Relaxed structures from a DFT study of these cases:
- Pt on Si's site with added H near the interface of SiO2 on Si0.75Ge0.25(001) strained to Si
- Pt on Si's site near the interface of SiO2 on Si0.75Ge0.25(001) strained to Si

They can include metastable forms and reference structures, such as a clean host or a free molecule. Learned potentials proposed many of the starting structures, and made any amorphous part.

A periodic cell (Ge20H7O69PtSi112, charge -1), relaxed in r2SCAN:
209
Lattice="10.8886 0 0 0 10.8886 0 0.5327 0.1803 30.2467" pbc="T T T"
O 2.808 8.196 0.132
O 8.324 2.704 0.225
Si 4.392 4.118 0.629
Si 1.65 7.102 0.582
Si 3.93 9.317 0.614
Si 1.275 1.282 0.701
Si 7.244 1.565 0.748
Si 7.443 7.378 0.738
Si 9.134 9.102 0.728
Si 9.435 3.777 0.818
Si 2.802 5.416 1.834
Si 8.311 5.521 1.941
Si 0.087 8.202 1.948
Si 5.573 8.201 1.925
Si 2.821 0.038 1.952
Si 5.675 2.768 2.036
Si 8.284 10.848 2.078
Si 0.039 2.611 2.163
Si 4.197 6.775 3.245
Si 4.208 1.401 3.308
Si 1.491 4.072 3.306
Si 9.689 6.8 3.35
Si 1.463 9.553 3.325
Si 6.993 4.149 3.378
Si 6.845 9.548 3.391
Si 9.606 1.275 3.503
Si 2.86 8.171 4.638
Si 2.867 2.756 4.692
Ge 0.123 5.41 4.742
Ge 5.527 5.443 4.728
Si 8.289 8.177 4.688
Si 8.3 2.753 4.763
Ge 0.118 10.817 4.825
Ge 5.499 10.906 4.77
Ge 1.513 1.393 6.137
Si 4.18 4.074 6.138
Ge 1.517 6.835 6.109
Ge 6.938 6.835 6.13
Si 4.146 9.498 6.125
Ge 6.92 1.404 6.158
Si 9.649 4.057 6.163
Si 9.605 9.463 6.167
Si 5.534 2.749 7.532
Si 11.001 2.721 7.54
Si 2.847 5.442 7.512
Si 8.293 5.425 7.512
Si 5.533 8.186 7.511
Si 10.997 8.153 7.525
Si 2.839 10.871 7.52
Si 8.284 10.869 7.516
Si 9.627 1.346 8.883
Si 4.177 1.375 8.869
Si 1.499 4.068 8.876
Si 6.929 4.073 8.881
Si 4.173 6.826 8.878
Si 9.644 6.786 8.874
Si 1.476 9.519 8.882
Si 6.91 9.526 8.876
Si 8.291 8.165 10.214
Si 2.863 2.738 10.262
Si 8.285 2.714 10.25
Ge 5.529 5.431 10.251
Ge 11.002 5.402 10.268
Si 2.843 8.194 10.271
Ge 5.523 10.896 10.262
Ge 10.984 10.86 10.287
Si 9.622 4.039 11.647
Ge 6.94 6.808 11.638
Si 9.627 9.447 11.644
Ge 1.52 1.377 11.685
Ge 6.887 1.399 11.697
Si 4.195 4.065 11.687
Ge 1.477 6.827 11.679
Si 4.169 9.562 11.689
Si 11.01 2.738 13.046
Si 8.305 5.415 13.003
Si 5.575 8.221 13.002
Si 8.251 10.812 12.971
Si 5.505 2.755 13.149
Si 2.893 5.456 13.061
Si 10.848 8.028 13.079
Si 2.839 10.89 13.14
Si 9.619 1.277 14.262
Si 1.39 9.396 14.28
Si 1.493 4.129 14.409
Si 6.973 4.124 14.42
Si 4.265 6.888 14.384
Si 6.973 9.469 14.425
Si 4.16 1.413 14.534
Pt 9.559 6.668 14.541
H 8.647 5.679 15.42
Si 10.923 10.732 15.591
Si 8.393 2.682 15.678
Si 2.786 8.166 15.7
Ge 5.806 5.73 15.813
Si 8.408 8.191 15.887
Ge 5.629 10.912 15.889
Si 3.02 3.022 15.966
Ge 11.111 5.457 15.998
O 1.115 0.878 16.285
Si 10.095 3.582 17.04
Si 7.343 1.195 17.148
Si 4.251 4.643 17.103
Si 3.978 9.619 17.064
Si 1.881 6.602 17.217
Si 9.451 9.792 17.157
Si 0.836 1.968 17.449
O 2.329 2.628 17.456
Ge 6.953 7.205 17.498
O 3.132 5.675 17.74
O 8.426 10.975 17.698
H 3.081 10.564 17.789
H 9.636 3.843 18.421
O 5.049 3.987 18.364
O 6.833 2.034 18.457
O 1.171 7.275 18.527
O 10.051 9.037 18.502
Si 5.337 8.566 18.6
O 0.399 1.143 18.779
Si 6.357 3.429 19.115
O 7.577 4.504 19.175
O 9.618 6.458 19.2
Si 10.667 7.712 19.213
Si 8.03 6.067 19.376
O 5.933 9.862 19.452
O 4.729 7.562 19.765
Si 10.963 1.223 20.352
O 5.884 3.126 20.62
O 9.368 1.178 20.706
O 11.044 8.137 20.736
O 0.698 2.611 20.873
Si 5.653 10.424 20.945
O 4.664 0.809 21.024
O 7.771 6.363 20.978
O 0.731 10.786 21.031
O 3.286 3.002 21.228
Si 4.564 7.696 21.368
Si 4.74 2.367 21.46
O 1.604 4.987 21.609
O 7.059 10.91 21.554
O 3.039 7.307 21.748
Si 10.948 9.452 21.666
Si 8.61 0.28 21.832
Si 1.802 3.366 21.766
O 4.954 9.218 21.791
O 9.37 9.743 21.921
O 5.519 6.68 22.182
Si 7.021 6.135 22.396
Si 2.332 6.091 22.541
O 7.004 4.577 22.871
O 5.218 2.554 23.003
O 0.795 9.18 23.073
O 8.726 1.03 23.255
O 1.538 2.846 23.273
O 3.476 5.261 23.335
O 7.683 6.995 23.605
O 1.333 6.681 23.66
Si 6.213 3.531 23.831
H 1.995 3.258 24.013
Si 0.661 8.042 24.206
O 10.013 7.723 24.493
Si 8.086 1.234 24.714
O 7.204 2.592 24.698
O 5.347 4.399 24.893
Si 3.92 5.141 24.872
Si 8.565 7.227 24.936
O 7.189 10.817 25.12
O 2.751 4.22 25.53
O 4.027 6.597 25.553
O 1.345 8.553 25.562
O 9.32 1.44 25.74
O 8.685 5.819 25.748
O 7.961 8.388 25.903
O 5.441 8.842 25.925
H 2.79 10.581 26.033
Si 6.882 9.577 26.13
O 0.752 2.705 26.367
Si 4.548 7.68 26.641
Si 2.136 9.43 26.664
Si 2.027 3.583 26.827
Si 10.154 2.244 26.858
O 9.35 3.616 27.202
Si 8.955 5.193 27.217
O 3.269 8.431 27.295
O 3.104 2.631 27.559
O 5.272 4.169 27.641
O 6.916 10.209 27.627
O 5.414 6.849 27.739
O 1.618 4.802 27.794
O 1.098 9.974 27.781
O 10.17 6.04 27.905
O 5.356 1.462 27.958
O 10.354 1.202 28.089
O 7.596 5.352 28.069
Si 4.553 2.836 28.24
Si 6.011 5.457 28.324
Si 6.143 0.249 28.705
Si 0.569 5.546 28.77
Si 11.015 10.779 28.795
O 9.902 9.757 29.391
O 1.369 6.751 29.488
H 7.69 7.337 29.547
O 5.096 10.203 29.516
O 7.213 0.95 29.681
O 4.401 3.132 29.825
O 10.906 4.465 29.826
H 2.325 2.4 29.948
O 5.741 5.382 29.925
O 0.941 0.349 30.106

A periodic cell (Ge20H7O69PtSi112, charge -1, net moment 2 μB), relaxed in r2SCAN:
209
Lattice="10.8886 0 0 0 10.8886 0 0.5327 0.1803 30.2467" pbc="T T T"
O 2.819 8.198 0.143
O 8.333 2.709 0.241
Si 4.407 4.118 0.641
Si 1.661 7.103 0.592
Si 3.939 9.32 0.626
Si 1.286 1.284 0.71
Si 9.147 9.106 0.744
Si 7.255 1.568 0.762
Si 9.445 3.781 0.834
Si 7.457 7.382 0.754
Si 2.816 5.418 1.844
Si 5.585 8.206 1.937
Si 2.832 0.042 1.966
Si 8.326 5.527 1.962
Si 0.101 8.205 1.961
Si 5.689 2.772 2.052
Si 8.296 10.852 2.092
Si 0.051 2.611 2.174
Si 4.221 1.405 3.322
Si 1.506 4.073 3.316
Si 4.209 6.778 3.256
Si 1.476 9.555 3.339
Si 7.007 4.154 3.395
Si 9.706 6.807 3.37
Si 6.856 9.553 3.404
Si 9.619 1.279 3.516
Si 2.875 8.174 4.65
Si 2.882 2.762 4.707
Ge 5.541 5.45 4.741
Si 8.304 8.188 4.704
Si 8.317 2.758 4.778
Ge 0.145 5.414 4.756
Ge 0.131 10.822 4.837
Ge 5.514 10.913 4.786
Ge 1.527 1.397 6.148
Ge 1.542 6.836 6.126
Ge 6.955 6.842 6.141
Si 4.16 9.502 6.136
Ge 6.937 1.411 6.174
Si 4.197 4.08 6.153
Si 9.669 4.062 6.176
Si 9.616 9.477 6.185
Si 5.554 2.759 7.548
Si 8.311 5.431 7.521
Si 2.877 5.45 7.537
Si 5.553 8.197 7.521
Si 11.007 8.151 7.529
Si 2.851 10.873 7.531
Si 8.302 10.887 7.542
Si 0.135 2.729 7.553
Si 4.192 1.381 8.872
Si 9.645 1.375 8.912
Si 1.52 4.073 8.889
Si 6.954 4.085 8.898
Si 4.217 6.833 8.903
Si 9.658 6.79 8.886
Si 1.481 9.512 8.883
Si 6.925 9.536 8.89
Si 8.292 8.16 10.223
Si 2.888 2.743 10.269
Si 8.312 2.754 10.291
Ge 5.586 5.449 10.289
Ge 11.01 5.396 10.276
Si 2.858 8.199 10.266
Ge 5.537 10.911 10.269
Ge 10.997 10.856 10.289
Si 9.607 9.458 11.644
Ge 1.538 1.367 11.67
Ge 6.905 1.419 11.701
Si 4.232 4.072 11.688
Si 9.636 4.085 11.718
Ge 1.511 6.802 11.669
Ge 7.003 6.807 11.712
Si 4.17 9.569 11.678
Si 11.031 2.71 13.032
Si 10.919 8.075 13.015
Si 5.561 8.227 12.987
Si 8.232 10.817 12.985
Si 2.917 5.435 13.06
Si 2.874 10.916 13.133
Si 5.566 2.803 13.163
Si 8.444 5.529 13.16
Si 9.615 1.278 14.258
Si 1.419 9.433 14.268
Si 1.572 4.027 14.381
Si 4.267 6.889 14.375
Si 6.857 9.542 14.422
Si 4.2 1.441 14.54
Si 7.027 4.178 14.461
Pt 9.695 6.894 14.64
Si 10.89 10.711 15.582
Si 8.374 2.663 15.684
H 10.549 7.801 15.687
Si 2.771 8.151 15.681
Ge 5.784 5.73 15.826
Si 8.22 8.274 15.844
Ge 11.143 5.327 15.851
Ge 5.571 10.93 15.918
Si 3.04 2.982 15.955
O 1.082 0.837 16.304
Si 10.084 3.559 17.003
Si 4.223 4.626 17.094
Si 1.825 6.544 17.131
Si 3.926 9.609 17.074
Si 9.365 9.789 17.121
Si 7.303 1.195 17.157
Si 0.823 1.955 17.443
O 2.323 2.597 17.437
Ge 6.895 7.195 17.505
O 8.402 0.11 17.715
O 3.085 5.652 17.7
H 3.007 10.533 17.796
H 9.654 3.93 18.366
O 5.015 4.005 18.377
O 1.095 7.226 18.427
O 9.977 9.002 18.442
O 6.788 2.039 18.458
Si 5.29 8.56 18.612
O 0.381 1.167 18.791
Si 6.322 3.434 19.119
O 7.552 4.496 19.17
O 9.579 6.439 19.189
Si 10.624 7.693 19.151
Si 7.995 6.061 19.369
O 5.902 9.852 19.459
O 4.693 7.557 19.784
Si 10.942 1.227 20.362
O 5.854 3.134 20.626
O 9.347 1.171 20.712
O 11.047 8.14 20.657
O 0.668 2.608 20.909
O 4.652 0.808 21.029
O 7.737 6.363 20.97
Si 5.634 10.418 20.953
O 0.715 10.781 21.019
O 3.26 2.987 21.246
Si 4.542 7.694 21.389
Si 4.72 2.364 21.469
O 1.589 4.979 21.636
Si 10.937 9.43 21.619
O 7.043 10.895 21.561
Si 8.6 0.252 21.829
Si 1.781 3.358 21.793
O 3.022 7.3 21.776
O 4.931 9.219 21.804
O 9.356 9.71 21.879
O 5.506 6.688 22.204
Si 7.008 6.136 22.398
Si 2.321 6.079 22.567
O 6.993 4.576 22.867
O 5.208 2.549 23.009
O 0.783 9.14 23.023
O 8.736 0.976 23.264
O 1.524 2.842 23.302
O 3.473 5.249 23.351
O 7.69 6.987 23.603
O 1.325 6.667 23.691
Si 6.212 3.522 23.829
H 1.992 3.25 24.038
Si 0.657 8.047 24.197
O 10.01 7.743 24.506
Si 8.093 1.219 24.716
O 7.217 2.58 24.676
O 5.354 4.384 24.901
Si 3.927 5.13 24.885
Si 8.566 7.226 24.939
O 7.186 10.815 25.14
O 1.355 8.601 25.528
O 2.761 4.211 25.55
O 4.041 6.587 25.561
O 9.326 1.441 25.741
O 8.698 5.818 25.748
O 7.948 8.377 25.909
O 5.432 8.846 25.947
Si 6.879 9.573 26.146
H 2.817 10.596 26.07
O 0.758 2.702 26.387
Si 4.543 7.676 26.652
Si 2.139 9.439 26.664
Si 2.035 3.578 26.846
Si 10.155 2.243 26.865
O 9.351 3.615 27.207
Si 8.962 5.194 27.22
O 3.251 8.414 27.294
O 3.112 2.626 27.58
O 6.925 10.202 27.644
O 5.279 4.17 27.652
O 1.629 4.799 27.812
O 5.408 6.85 27.757
O 1.09 9.972 27.777
O 10.18 6.038 27.91
O 5.371 1.464 27.967
O 10.347 1.2 28.097
O 7.601 5.362 28.068
Si 4.565 2.834 28.253
Si 6.018 5.459 28.333
Si 6.153 0.249 28.718
Si 0.576 5.547 28.781
Si 11.02 10.781 28.799
O 9.913 9.76 29.408
O 1.375 6.753 29.501
O 5.101 10.208 29.528
H 7.706 7.336 29.563
O 7.223 0.95 29.696
O 4.422 3.128 29.84
O 10.911 4.469 29.839
O 5.757 5.38 29.936
H 2.343 2.413 29.97
O 0.962 0.357 30.099

A periodic cell (Ge20H7O69PtSi112, charge -3), relaxed in r2SCAN:
209
Lattice="10.8886 0 0 0 10.8886 0 0.5327 0.1803 30.2467" pbc="T T T"
O 2.824 8.217 0.112
O 8.339 2.726 0.223
Si 1.67 7.13 0.603
Si 3.941 9.329 0.64
Si 1.306 1.315 0.733
Si 4.407 4.129 0.668
Si 7.266 1.591 0.778
Si 7.473 7.402 0.781
Si 9.155 9.119 0.762
Si 9.445 3.788 0.855
Si 2.815 5.435 1.846
Si 5.585 8.225 1.942
Si 2.842 0.052 1.97
Si 8.338 5.536 1.968
Si 0.104 8.226 1.966
Si 5.7 2.792 2.064
Si 8.303 10.865 2.093
Si 0.05 2.619 2.184
Si 4.223 1.427 3.321
Si 1.512 4.083 3.315
Si 4.206 6.803 3.258
Si 1.487 9.568 3.343
Si 7.019 4.173 3.406
Si 9.711 6.83 3.368
Si 6.865 9.566 3.406
Si 9.61 1.298 3.528
Si 2.878 8.189 4.648
Si 2.889 2.781 4.697
Ge 0.139 5.426 4.747
Ge 5.538 5.466 4.74
Si 8.315 8.205 4.685
Ge 5.511 0.034 4.78
Si 8.315 2.778 4.781
Ge 0.132 10.836 4.835
Ge 1.534 1.417 6.143
Ge 1.541 6.849 6.125
Ge 6.971 6.861 6.135
Si 4.161 9.513 6.137
Ge 6.936 1.423 6.174
Si 4.198 4.092 6.155
Si 9.664 4.083 6.176
Si 9.617 9.488 6.18
Si 0.133 2.755 7.535
Si 5.549 2.77 7.548
Si 8.306 5.44 7.523
Si 2.876 5.459 7.534
Si 5.559 8.206 7.509
Si 10.999 8.161 7.525
Si 2.853 10.884 7.523
Si 8.304 10.896 7.533
Si 4.188 1.394 8.871
Si 9.642 1.412 8.883
Si 1.514 4.088 8.89
Si 6.942 4.096 8.907
Si 4.224 6.848 8.882
Si 9.649 6.804 8.887
Si 1.48 9.529 8.871
Si 6.924 9.544 8.884
Si 2.868 8.209 10.239
Si 8.284 8.172 10.228
Si 2.88 2.756 10.271
Si 8.311 2.766 10.291
Ge 11.004 5.407 10.281
Ge 5.569 5.464 10.3
Ge 5.536 10.918 10.265
Ge 10.987 10.897 10.253
Ge 1.522 6.829 11.648
Si 9.623 9.501 11.599
Ge 1.531 1.382 11.674
Ge 6.911 1.416 11.708
Si 4.21 4.082 11.711
Si 9.625 4.098 11.73
Ge 7.007 6.806 11.728
Si 4.168 9.575 11.672
Si 10.909 8.115 12.943
Si 11.016 2.72 13.045
Si 5.549 8.226 12.991
Si 8.232 10.796 12.991
Si 2.865 5.432 13.085
Si 2.876 10.925 13.127
Si 5.572 2.81 13.166
Si 8.457 5.55 13.193
Si 1.416 9.429 14.219
Si 9.612 1.265 14.263
Si 1.483 4.062 14.448
Si 4.245 6.884 14.376
Si 6.874 9.492 14.445
Si 4.202 1.448 14.524
Si 7.04 4.176 14.465
Pt 9.775 6.923 14.586
H 10.717 7.863 15.515
Si 10.88 10.668 15.562
Si 8.364 2.635 15.699
Si 2.717 8.12 15.672
Ge 5.767 5.718 15.826
Si 8.25 8.165 15.827
Si 3.008 2.973 15.937
Ge 5.548 10.899 15.903
Ge 10.985 5.312 15.959
O 1.088 0.745 16.335
Si 7.284 1.153 17.144
Si 10.074 3.46 17.078
Si 4.198 4.607 17.079
Si 1.776 6.497 17.141
Si 3.893 9.578 17.058
Si 9.344 9.73 17.091
O 2.328 2.541 17.429
Si 0.837 1.88 17.452
Ge 6.87 7.193 17.512
O 3.062 5.626 17.707
O 8.379 10.944 17.697
H 2.998 10.496 17.817
O 4.998 3.969 18.361
O 9.971 8.982 18.444
O 6.787 2.006 18.462
H 9.627 3.729 18.466
O 1.1 7.209 18.465
Si 5.253 8.531 18.601
O 0.459 1.107 18.837
Si 6.308 3.407 19.099
Si 10.61 7.671 19.149
O 7.529 4.479 19.181
O 9.563 6.416 19.195
Si 7.971 6.05 19.357
O 5.866 9.824 19.466
O 4.633 7.553 19.794
Si 10.955 1.184 20.381
O 5.835 3.109 20.615
O 9.351 1.119 20.702
O 11.013 8.114 20.672
O 0.647 2.57 20.963
O 7.73 6.352 20.974
Si 5.62 10.387 20.956
O 4.644 0.781 21.057
O 0.713 10.749 21.077
O 3.247 2.956 21.265
Si 4.517 7.678 21.393
Si 4.716 2.343 21.47
Si 10.924 9.393 21.644
O 7.038 10.86 21.558
O 1.581 4.949 21.66
Si 8.592 0.225 21.827
Si 1.773 3.328 21.819
O 3 7.286 21.812
O 4.922 9.196 21.826
O 9.348 9.686 21.926
O 5.484 6.661 22.196
Si 6.993 6.125 22.391
Si 2.312 6.052 22.588
O 6.989 4.564 22.865
O 5.209 2.538 23.01
O 0.781 9.092 23.044
O 8.72 0.982 23.249
O 1.536 2.826 23.339
O 3.472 5.227 23.363
O 7.651 6.976 23.615
O 1.313 6.62 23.723
Si 6.211 3.513 23.829
H 2.002 3.252 24.066
Si 0.639 8.002 24.216
O 9.985 7.705 24.49
Si 8.102 1.221 24.712
O 7.217 2.576 24.679
O 5.358 4.375 24.905
Si 3.936 5.127 24.897
Si 8.539 7.211 24.943
O 7.205 10.813 25.145
O 4.063 6.595 25.55
O 2.769 4.222 25.573
O 1.314 8.55 25.56
O 9.347 1.455 25.718
O 8.675 5.809 25.757
O 7.947 8.377 25.913
O 5.439 8.858 25.956
H 2.795 10.551 26.005
Si 6.887 9.581 26.162
O 0.766 2.719 26.395
Si 4.554 7.679 26.655
Si 2.125 9.42 26.658
Si 10.162 2.249 26.864
Si 2.041 3.59 26.872
O 9.347 3.615 27.2
Si 8.962 5.194 27.233
O 3.251 8.409 27.281
O 3.119 2.634 27.593
O 5.282 4.179 27.656
O 6.935 10.219 27.651
O 1.634 4.813 27.828
O 5.42 6.852 27.751
O 1.101 9.991 27.766
O 10.19 6.039 27.898
O 5.377 1.47 27.965
O 10.347 1.199 28.081
O 7.604 5.361 28.08
Si 4.575 2.841 28.27
Si 6.021 5.463 28.352
Si 6.16 0.263 28.738
Si 0.577 5.564 28.802
Si 11.039 10.797 28.808
O 9.94 9.776 29.415
O 1.379 6.774 29.502
O 5.108 10.217 29.53
H 7.706 7.343 29.593
O 7.226 0.979 29.7
O 4.44 3.137 29.849
O 10.903 4.485 29.844
O 5.753 5.39 29.944
H 2.355 2.468 30.011
O 1.005 0.401 30.07

A periodic cell (Ge20H7O69PtSi112, charge -3), relaxed in r2SCAN:
209
Lattice="10.8886 0 0 0 10.8886 0 0.5327 0.1803 30.2467" pbc="T T T"
O 2.828 8.198 0.116
O 8.346 2.703 0.218
Si 1.676 7.111 0.608
Si 3.944 9.313 0.639
Si 1.313 1.294 0.729
Si 4.416 4.118 0.663
Si 7.269 1.575 0.778
Si 9.453 3.765 0.848
Si 7.478 7.383 0.773
Si 9.156 9.103 0.754
Si 2.823 5.416 1.846
Si 5.591 8.205 1.935
Si 2.845 0.032 1.969
Si 8.343 5.513 1.957
Si 0.104 8.207 1.964
Si 5.702 2.774 2.059
Si 8.306 10.844 2.09
Si 0.055 2.597 2.18
Si 4.229 1.404 3.318
Si 1.519 4.058 3.31
Si 4.214 6.783 3.255
Si 1.49 9.545 3.341
Si 7.026 4.149 3.399
Si 9.713 6.8 3.362
Si 6.871 9.541 3.402
Si 9.617 1.273 3.523
Si 2.881 8.164 4.643
Si 2.89 2.751 4.694
Ge 0.137 5.39 4.738
Ge 5.541 5.438 4.731
Si 8.313 8.17 4.68
Si 8.317 2.749 4.774
Ge 0.132 10.807 4.832
Ge 5.512 10.892 4.773
Ge 1.536 1.386 6.143
Si 4.202 4.063 6.146
Ge 1.538 6.818 6.111
Ge 6.965 6.83 6.134
Si 4.163 9.485 6.135
Ge 6.94 1.389 6.165
Si 9.671 4.043 6.173
Si 9.622 9.445 6.169
Si 5.552 2.738 7.535
Si 11.019 2.712 7.542
Si 2.871 5.427 7.519
Si 8.315 5.411 7.513
Si 11.01 8.131 7.521
Si 5.552 8.175 7.515
Si 8.303 10.845 7.512
Si 2.855 10.852 7.523
Si 9.645 1.331 8.871
Si 4.192 1.365 8.864
Si 1.516 4.058 8.879
Si 6.952 4.061 8.883
Si 4.201 6.813 8.883
Si 9.658 6.775 8.88
Si 1.491 9.493 8.88
Si 6.929 9.51 8.884
Si 8.307 2.691 10.241
Si 8.301 8.148 10.227
Si 2.879 2.723 10.259
Ge 5.568 5.426 10.262
Ge 11.016 5.384 10.274
Si 2.859 8.172 10.272
Ge 10.988 10.831 10.278
Ge 5.531 10.881 10.26
Si 9.637 4.005 11.648
Ge 1.539 1.344 11.668
Ge 6.908 1.381 11.693
Si 4.225 4.049 11.677
Ge 1.492 6.813 11.69
Ge 6.994 6.781 11.685
Si 9.637 9.425 11.658
Si 4.183 9.54 11.69
Si 11.036 2.699 13.03
Si 2.912 5.421 13.048
Si 8.404 5.401 13.04
Si 5.596 8.213 13.007
Si 8.244 10.785 12.981
Si 5.538 2.751 13.143
Si 10.855 8.003 13.083
Si 2.857 10.877 13.137
Si 9.615 1.264 14.25
Si 1.381 9.4 14.265
Si 1.54 4.063 14.398
Si 6.999 4.136 14.412
Si 4.263 6.882 14.367
Si 4.177 1.42 14.526
Si 6.913 9.512 14.466
Pt 9.489 6.784 14.56
H 8.542 5.907 15.519
Si 10.891 10.71 15.591
Si 8.388 2.676 15.665
Si 2.774 8.161 15.674
Ge 11.095 5.425 15.818
Ge 5.8 5.733 15.809
Si 3.033 2.996 15.934
Si 8.33 8.278 15.903
Ge 5.587 10.934 15.903
O 1.086 0.852 16.295
Si 10.108 3.606 16.971
Si 7.315 1.224 17.147
Si 4.219 4.646 17.074
Si 1.814 6.569 17.116
Si 3.928 9.627 17.066
Si 9.38 9.836 17.165
Si 0.826 1.982 17.42
O 2.334 2.605 17.432
Ge 6.891 7.25 17.5
O 3.072 5.663 17.687
O 8.416 0.164 17.759
H 3 10.549 17.781
H 9.646 3.929 18.341
O 6.781 2.079 18.443
O 4.996 4.039 18.384
O 1.099 7.252 18.432
O 10.006 9.07 18.506
Si 5.277 8.574 18.608
O 0.395 1.198 18.786
Si 6.314 3.47 19.103
O 7.541 4.534 19.182
O 9.571 6.481 19.196
Si 10.631 7.722 19.155
Si 7.98 6.107 19.357
O 5.895 9.863 19.475
O 4.67 7.585 19.8
Si 10.948 1.24 20.348
O 5.854 3.151 20.618
O 9.355 1.185 20.715
O 11.062 8.137 20.679
O 0.669 2.614 20.925
O 4.654 0.82 21.047
O 7.743 6.391 20.979
Si 5.636 10.429 20.96
O 0.717 10.793 21.013
O 3.263 3.001 21.253
Si 4.543 7.715 21.399
Si 4.729 2.382 21.463
O 1.594 4.992 21.639
Si 10.943 9.441 21.615
O 7.047 10.911 21.568
Si 8.606 0.265 21.825
Si 1.785 3.37 21.796
O 3.025 7.323 21.806
O 4.94 9.236 21.829
O 9.362 9.723 21.88
O 5.505 6.701 22.214
Si 7.013 6.156 22.398
Si 2.32 6.093 22.574
O 7.003 4.595 22.871
O 5.215 2.57 23.005
O 0.787 9.165 23.028
O 8.741 0.986 23.265
O 1.533 2.862 23.312
O 3.466 5.261 23.362
O 7.689 7.003 23.614
O 1.308 6.676 23.688
Si 6.221 3.539 23.826
H 2.003 3.274 24.044
Si 0.657 8.065 24.195
O 10.008 7.773 24.507
Si 8.1 1.23 24.716
O 7.222 2.591 24.672
O 5.361 4.401 24.899
Si 3.932 5.141 24.894
Si 8.57 7.242 24.946
O 7.194 10.826 25.144
O 1.369 8.605 25.522
O 2.771 4.22 25.559
O 4.048 6.602 25.562
O 9.335 1.457 25.735
O 8.718 5.836 25.751
O 7.953 8.391 25.918
O 5.44 8.856 25.954
H 2.833 10.596 26.057
Si 6.885 9.588 26.16
O 0.768 2.71 26.384
Si 4.551 7.684 26.662
Si 2.147 9.449 26.662
Si 10.165 2.252 26.868
Si 2.042 3.587 26.858
O 9.36 3.627 27.195
Si 8.974 5.207 27.227
O 3.256 8.424 27.292
O 3.12 2.634 27.584
O 5.283 4.175 27.65
O 6.931 10.219 27.651
O 1.627 4.81 27.811
O 5.415 6.851 27.757
O 1.09 9.991 27.754
O 10.19 6.045 27.918
O 5.373 1.465 27.964
O 10.353 1.207 28.09
O 7.602 5.365 28.053
Si 4.574 2.838 28.264
Si 6.022 5.459 28.345
Si 6.154 0.257 28.738
Si 0.582 5.551 28.803
Si 11.036 10.793 28.806
O 9.937 9.771 29.41
O 1.39 6.753 29.507
O 5.103 10.208 29.529
H 7.713 7.325 29.584
O 7.222 0.968 29.701
O 4.437 3.134 29.842
O 10.914 4.46 29.838
O 5.767 5.377 29.939
H 2.363 2.443 30.004
O 1.009 0.38 30.07
